First-principles data

formula	space group	case	functional	remark	result
Ru	P63/mmc, No. 194	As randomly substituted for Ru, concentration of 12.0 per 100 host sites	r²SCAN on PBEsol geometries	-	electronic density of states at the Fermi energy, N(EF) 0.81 states/(eV atom)
HfZrO4	Pc, No. 7	complex formed by an oxygen vacancy and tantalum on the hafnium site (V_O–Ta_Hf), polar orthorhombic phase, Hf and Zr in alternate (001) planes, charge -3, on the O site with 2 Zr at 2.04 to 2.16 Å and 1 Hf at 2.13 Å, atom: Ta with 5 O at 2.07 to 2.49 Å and 1 Zr at 2.79 Å, part of the defect	PBEsol ΔSCF on r²SCAN geometries	such values missed their lab check, which had only other elements; the frozen core may make Ta's shifts 10 to 20% too large	Ta 4f binding energy minus that of tantalum substituting for hafnium in charge state +1 -4.01 eV
InSb (F-43m) with Ge on 6.25% of the In sites (9.0×10²⁰ cm⁻³)	-	periodic array of neutral dopants, at the undoped r2SCAN+rVV10 lattice, no spin-orbit coupling	r2SCAN	not checked against measurements; the doped cell's gap is inverted	cell volume times rms matrix element of the dopant potential between conduction states separated by 0.96 Å⁻¹ and lying 0.72 eV from the band edge 140 eV Å³
HF-mediated Si-H bond rupture of SiH3-H with H3O⁺, in water	-	3 more waters included explicitly, 1 mol dm⁻³ etchant with its components already associated, proceeds directly with no adduct	r²SCAN-D4/SMD//B3LYP-D4	this method missed its lab check	activation free energy at 25 °C (largest rise from the reactants or any earlier minimum) 85.6 kJ mol⁻¹; base-10 logarithm of the per-bond Eyring rate in s⁻¹ at 25 °C and a pre-associated etchant concentration of 1 mol L⁻¹ -2.2
diffusion of the pair of substitutional Zn and a vacancy on Al sites in bulk L12 Al3Sc	-	-	PBEsol	not checked against measurements	migration energy 1.03 eV
gaseous RuO(CH2CHCHCH2)(CO)2	-	-	ωB97X-D3(BJ)	-	permanent electric dipole moment (μ) 4.26 D
cyclo[CCHCHCHCHCH] adsorbate on the Si-terminated (110) surface of Mo5Si3	-	-	rev-vdW-DF2	-	net adsorbate charge (Bader partitioning of the electron density) -0.39 e; work function change upon adsorption at one adsorbate per 1.01 nm² -0.67 eV; highest-frequency harmonic mode of the adsorbate 3095 cm-1
a single Sn adatom on Zn(0001)	-	-	r²SCAN+rVV10	this method missed its lab check on barriers	activation energy for adatom hopping along the easiest direction 0.071 eV